First-principles data

TASK run on Nb2MoZn (space group P4/mmm), (110) surface, 6.9 Å film finished: work function Φ = 4.3 eV
DFT (PBEsol) run on intermetallic BaPd2Ga (space group R-3m), (11-20) surface plane, 6.6 Å film finished: work function Φ = 3.3 eV
hybrid DFT (HSE06) run on intermetallic Mg2YNi (space group Cmcm), (010) surface plane, 9.9 Å film finished: work function Φ = 2.9 eV
DFT (PBEsol) run on PdCo2Ge2 (palladium cobalt germanide) (space group P4/mbm), (100) surface plane, 13.6 Å film finished: work function Φ = 4.8 eV